Simulation summary

Compound & Space group & System & Method & Remark & Result \\
\hline
(110) tetragonal Ta$_{5}$Fe surface & P4/mmm & 9.0 Å thick film & HISS & doubtful: it includes the strain energy of another functional's geometry & surface energy 2.77 J/m2 \\
wolframite-type GaTaO$_{4}$ & P2/c & bismuth at the tantalum position (Bi$_\text{Ta}$), sublattice concentration 1/8 & r²SCAN+rVV10 & - & substitution energy 8.00 eV \\
tetragonal Pb$_{8}$S$_{3}$Se$_{4}$Te & P4/mmm & bromine at the selenium position (Br$_\text{Se}$) (site 2 of 2), sublattice concentration 1/8 & LDA & doubtful & net spin moment of the cell 0.000 μB; largest spin moment on one atom 0.000 μB \\
hexagonal FeCoSi & P$\bar{6}$2m & - & PET-OMat-S (machine-learned potential) & - & volume 11.5 Å³/atom \\
TiTaCo2Al4 & Pmm2 & - & BEEF-vdW & - & density of states within about 0.4 eV of the Fermi level 0.536 states/eV per atom \\
tetragonal Sr$_{2}$HfZrO$_{6}$ & P4/m & - & r²SCAN & - & longitudinal speed of sound in a polycrystal 6.803 km/s; transverse speed of sound in a polycrystal 3.981 km/s; elastic Debye temperature 547.7 K \\
ZrRuPdGa & I-4m2 & neutral Zr vacancy, 32-atom cell, from the pure elements & PBEsol & - & formation energy 3.40 eV \\
rhombohedral Ba$_{2}$AuO$_{2}$Br & R$\bar{3}$m & - & PBEsol & doubtful & hole mass (harmonic mean over directions) 3.966 m_e \\
TiMoCo6 & Pmm2 & neutral Mo-on-Ti antisite, 32-atom cell, from the pure elements & PBEsol & - & formation energy 0.51 eV \\
tetragonal Ti$_{2}$IrGe$_{2}$ & P4/mnc & - & PBEsol & - & density of states within about 0.4 eV of the Fermi level 0.651 states/eV per atom; shear modulus (Hill average) 93.13 GPa; Young's modulus (Hill average) 237.4 GPa; elastic constant C11 311.9 GPa; elastic constant C12 126.5 GPa; elastic constant C13 126.5 GPa \\
tetragonal ordered HgS$_{0.4}$Te$_{0.6}$ & I$\bar{4}$m2 & - & PET-OMAD-S+D3(BJ) (machine-learned potential) & without LO-TO splitting & highest zone-center phonon 232 cm-1 \\
RbTlAu2I4 & I222 & - & SCAN+rVV10 & - & hole mass (harmonic mean over directions) 1.555 m_e \\
tetragonal Mg$_{3}$Zr & P4/mmm & neutral zirconium vacancy (V$_\text{Zr}$), 48-site supercell & r²SCAN & - & mean outward shift of the defect site's first shell of neighbours -0.010 Å; largest shift of a host atom 0.065 Å \\
(0001) hexagonal RhNi$_{3}$ surface & P6$_{3}$/mmc & 8.2 Å thick film & PBEsol+DMFT & - & largest lasting moment of a d shell in the paramagnet 0.471 μB; largest instantaneous moment of a d shell 1.239 μB; mass enhancement of the quasiparticles 2.161 \\
LiTiP2O7 & P21 & - & r²SCAN & - & largest spin moment on one atom 0.767 μB \\
monoclinic ordered Ta$_{0.25}$Nb$_{0.75}$Co & Pm & - & PBEsol & - & volume 13.9 Å³/atom \\
cubic Ba$_{2}$LaFeO$_{6}$ & Fm$\bar{3}$m & neutral oxygen self-interstitial (O$_\text{i}$), 30-site supercell & r²SCAN & not the ground state & largest shift of a host atom 0.337 Å \\
orthorhombic HfZrCu$_{3}$ & Cmcm & - & PET-MAD-S 1.6 (machine-learned potential) & - & shear modulus (Hill average) 39.86 GPa; Young's modulus (Hill average) 107.5 GPa; Poisson's ratio (Hill average) 0.349; longitudinal speed of sound in a polycrystal 4.224 km/s; transverse speed of sound in a polycrystal 2.034 km/s; elastic Debye temperature 270.9 K \\
cubic TiPdNiAl & F$\bar{4}$3m & - & HISS & - & density of states within about 0.4 eV of the Fermi level 0.517 states/eV per atom \\
(110) cubic AcOH surface & F$\bar{4}$3m & 8.3 Å thick film & TM & - & surface energy 0.82 J/m2 \\
D024 TiPt3 & P63/mmc & - & LAK & - & density of states within about 0.4 eV of the Fermi level 0.466 states/eV per atom \\
Ag5Cu & Amm2 & (010) surface, 7.0 Å film & HSE12 & - & work function 4.11 eV \\
MgBe2Se3 & Cc & - & HSE06 & - & lattice constant a 6.611 Å; lattice constant b 11.57 Å; lattice constant c 6.548 Å; β of the conventional cell 108.4 ° \\
orthorhombic Co$_{3}$Ni$_{2}$Ag$_{3}$ & Cmmm & - & r²SCAN & - & magnetic moment 0.87 μB/atom \\
Pd2TeSeO6 & Cm & - & PBEsol & doubtful & hole mass (harmonic mean over directions) 2.248 m_e \\
hexagonal Mo$_{2}$Ir$_{3}$Rh$_{3}$ & P$\bar{6}$m2 & iron at the iridium position (Fe$_\text{Ir}$), sublattice concentration 1/9 & PBEsol & - & density of states within about 0.4 eV of the Fermi level 0.719 states/eV per atom; spin polarisation near the Fermi level 2.15 %; net spin moment of the cell 0.750 μB; largest spin moment on one atom 1.066 μB \\
trigonal HfNb$_{2}$V$_{3}$N$_{6}$ & P3m1 & neutral hafnium antisite on the niobium site (Hf$_\text{Nb}$) (site 2 of 2), 48-site supercell & r²SCAN+SOC & - & density of states within about 0.4 eV of the Fermi level 0.363 states/eV per atom \\
CaH12O6Cl2 & P321 & N substituting for O (3-fold site), 1 in 12 & r²SCAN & - & substitution energy 4.14 eV \\
Rb6Li2Ag4Bi3Sb & Cm & - & HSE06 & - & formation energy -0.34 eV/atom \\
trigonal ordered InTe$_{0.5}$Se$_{0.5}$ & P$\bar{3}$m1 & neutral xenon interstitial (Xe$_\text{i}$), 32-site supercell & HSE06+D3(BJ) & - & calculated widest gap near the Fermi level 0.537 eV; calculated gap between filled and empty levels 0.537 eV \\
Fe5Si & P-3m1 & (11-20) surface, 3.9 Å film & PBEsol+SOC & - & magnetic moment 1.88 μB/atom \\
tetragonal MgAg$_{5}$Zn$_{2}$ & I4/mcm & - & BLYP & - & density of states within about 0.4 eV of the Fermi level 0.268 states/eV per atom \\